- ytterbium disilicate (Yb2Si2O7), (110) thin film, about 11 Å thick: PBEsol (remark: 4f levels left out) ionization potential 6.53 eV
- Mo2S2SeTe (space group Cm), sheet, 1 layer: r²SCAN (remark: doubtful) ionization potential 5.86 eV
- Pb2SnSSe2 (space group Imm2), (100) slab, 4.2 Å film: HSE06 ionization potential 5.07 eV
- ordered Rb0.5Na2.5As (space group Immm), (010) slab, 13.4 Å film: HSE06 ionization potential 2.86 eV
- Cd2HgTe3 (space group Imm2), (010) slab, 6.9 Å film: r²SCAN ionization potential 5.22 eV
- Cd3Se2Te (space group Cc), (010) surface, 7.6 Å film: HSE06 ionization potential 6.05 eV
- PbSnSe2, neutral Pb-on-Sn antisite in a sheet, 36-atom cell: rVV10 (remark: doubtful) ionization potential 5.69 eV
- Ge6SnTe8 (space group R-3), freestanding sheet, 2 layers: N12 ionization potential 4.71 eV
- Ti2GeO6 (space group P4_2/mnm), (001) slab, 13.2 Å film: r²SCAN+D3(BJ)-ATM ionization potential 6.10 eV
- In5NP3As (space group R3m), (11-20) slab, 4.1 Å film: PBEsol ionization potential 5.42 eV
- Ba2NiF6, (0001) thin film, about 9 Å thick (on the ordered crystal's own axes), with Sr for the outermost Ba: HSE06 ionization potential 7.00 eV
- GaInAs2 (space group Pmc21), (110) surface, 7.2 Å film: HSE06 ionization potential 5.37 eV
- Bi5SbS3Te6 (space group Cm), freestanding sheet, 1 layer: r²SCAN+D3(BJ)+SOC (remark: doubtful) ionization potential 5.22 eV
- SrTiN2, (100) thin film, about 10 Å thick, with Hf for the outermost Ti: HSE06 ionization potential 3.41 eV
- Ga2AlAsSe3 (space group Cm), (010) slab, 9.7 Å film: WC (remark: doubtful: the cell's symmetry or starting geometry may have kept it from a lower structure) ionization potential 5.22 eV
- InGa2P2Sb (space group Cm), (010) slab, 4.1 Å film: PBEsol+D3 ionization potential 5.31 eV